Calculated properties

crystal; symmetry; case; method; remark; result
amorphous In-Zn oxide (In:Zn = 1:5); -; "H atom (neighbours Zn at 1.71 Å (which has 3 O), Zn at 1.73 Å (4 O); nearest O at 2.61 and 2.62 Å) at an O vacancy with one H 2.1 Å away (charge 0; as H on metal; the missing O was bonded to 4 Zn; the metals nearest to the vacant site are Zn at 1.9 Å, Zn at 2.0 Å, Zn at 2.1 Å, Zn at 2.4 Å and Zn at 2.7 Å)"; HSE06 on r2SCAN geometries; "a learned potential made the glass; it may ionize in a larger cell; this form is never the stable one in HSE06"; net s spin on the atom (in its PAW sphere) 0.011 electrons
clean Ti(0001) surface; -; "C atom (in CO; bonded to O, and to 3 Ti of the surface) of reacted Mo(CO)6 (split into C4MoO4 (on Ti), C (on Ti), O (on Ti) and CO (on Ti)), coverage 0.84 per nm²"; RPBE ΔSCF on r2SCAN+rVV10 geometries; "its lab check passed, but had no case like this; other products may be lower"; core-level C 1s binding energy (from the Fermi level, calibrated to one measured line) 283.70 eV
AlN; P6_3mc; ordered alloy with O on 1 of 8 N sites, wurtzite structure, neutral Al8N7O cell of symmetry P1, in tension along [0001], other stresses relaxed; r²SCAN; "the cell distorts with no load, and only one orientation of that was followed; a metastable form, as the cell has a lower one with no load"; "strain energy (at 13.3% tensile strain) 178.4 meV/atom; strain energy (at 13.6% tensile strain) 187.4 meV/atom"
alpha-Al2O3; R-3c; pair made of yttrium incorporated on the aluminum sublattice and gallium incorporated on the aluminum sublattice, charge +1, spin 1/2, about C1 symmetry, nucleus: Y with 8 O at 2.07 to 3.07 Å, part of the defect, 4.24 Å from the atom with the most spin; r2SCAN on HSE06 geometries; the isotropic part lacks core polarization; "isotropic ⁸⁹Y hyperfine coupling a -5.21 MHz; axial ⁸⁹Y hyperfine coupling b (A∥ = a + 2b) -2.74 MHz"
(111) surface of silicon with every outermost atom terminated by a single hydrogen atom; -; etch step (*Si)3SiH + Br(g) → (*Si)3Si• + HBr(g) (Br• taking H), 1.15 nm² cell; HSE06-D3(BJ)//r2SCAN+rVV10 with a CCSD(T) cluster correction; "not checked against measurements; without the halogen atom's spin-orbit coupling"; reaction energy (from the separated reactants to the separated products) -0.38 eV
monoclinic ZrO2 of space group P21/c doped with Y at a 3.12% cation-site fraction and Cl at a 1.56% anion-site fraction; -; stress-free, one quasi-random Zr31YO63Cl cell; PBEsol; not checked against measurements; mean optical permittivity 5.32
AlCl3 adsorbed on Al/Sc-terminated Al3Sc(111) precovered with 2.5 (MeCp) per nm²; -; 2.03 nm² cell; rev-vdW-DF2; "the surface itself rearranges; the layer rearranges into a higher form than its reference, and a lower one may exist; an adsorbed state may be short-lived; it may split as it lands; may include a further rebuilding of the surface"; "net Bader charge on the adsorbate -0.94 e; work function change on adsorption 0.34 eV; highest harmonic wavenumber of the adsorbate 449 cm-1"
amorphous 2:1:2 indium-gallium-zinc oxide; -; O atom (bonded to 2 In, 1 Ga and 1 Zn at 1.82 to 2.40 Å), defect-free, quenched sample 7; LAK on r2SCAN geometries; "such values missed their lab check; a learned potential made the glass"; quadrupole coupling C_Q of ¹⁷O -2.94 MHz
amorphous InZnO_x (In/Zn = 5/1); -; O atom (neighbours In at 2.09 Å (which has 5 O), In at 2.19 Å (5 O), In at 2.25 Å (6 O)), defect-free, quenched sample 5; HSE06 ΔSCF on r2SCAN geometries; "not checked against measurements; a learned potential made the glass"; core-level O 1s binding-energy shift (relative to its element's mean in the defect-free film) -0.37 eV
bare W(110); -; F atom (bonded to 2 W of the surface) of reacted ClF3 (split into Cl (on W) and 3 × F (on W)), coverage 0.88 per nm²; r2SCAN ΔSCF on r2SCAN+rVV10 geometries; "not checked against measurements; other products may be lower"; "core-level F 1s binding-energy shift (relative to F bonded to Cl in gaseous ClF3, a mean over 3 such atoms, after adding the adsorbate-free surface's work function) -3.78 eV; initial-state part of the F 1s shift (relative to F bonded to Cl in gaseous ClF3, a mean over 3 such atoms, after adding the adsorbate-free surface's work function) -0.64 eV; final-state (screening) part of the F 1s shift (relative to F bonded to Cl in gaseous ClF3, a mean over 3 such atoms, after adding the adsorbate-free surface's work function) -3.14 eV"
TiTaN2; I4_1/amd; migration of the oxygen interstitial, on the way O takes a site of N and pushes that atom out, at the highest saddle for diffusion in three dimensions, O next to 2 Ti and 2 Ta and 2 N, host N displaced off the lattice sites; r²SCAN; the real crystal is probably full of vacancies, unlike this ideal one; "shortest O-Ti distance 1.86 Å; shortest O-Ta distance 1.94 Å; shortest O-N distance 2.14 Å; distance of O from the nearest ideal N site (a vacated one) 1.02 Å"
bare monoclinic ZrO2(-111); -; C atom (bonded to 2 H, C and S) of intact adsorbed BuSH, coverage 0.75 per nm²; r2SCAN on r2SCAN+rVV10 geometries; at best metastable, as a reacted form is lower; "Bader charge of C (ground state) -0.07 e; Bader charge of C (with the core hole, counting its charge) -1.07 e; adsorbate's gain of Bader electrons with the core hole (which overstates the charge transfer) 0.16"